* tetragonal ordered Mg0.5Zn0.5SnAs2 (I-4), on the lattice of MgCdSn2As4: MVS calculated VBM–CBM gap 1.3 eV
* orthorhombic ScNiC2 (Amm2): r2SCAN formation energy from the elements -0.5 eV/atom
* orthorhombic TiWPtAl3 (Amm2), -2% uniaxial strain along [010]: PET-MAD-S 1.6 (machine-learned potential) lowest optical-branch frequency at the BZ center (negative for an imaginary mode) 99.61 cm-1
* orthorhombic YNi4Sn (Cmmm): HSE06 near-Fermi-level density of states (DOS, window half-width ≈ 0.2 eV) 0.507 states/eV per atom, shear modulus (VRH average) 61.76 GPa, isotropic Young's modulus in the Voigt–Reuss–Hill (VRH) scheme 161.5 GPa, Voigt-Reuss-Hill Poisson ratio ν_VRH 0.308, longitudinal sound velocity v_l (polycrystalline) 5.223 km/s, transverse acoustic velocity v_T in polycrystalline form 2.754 km/s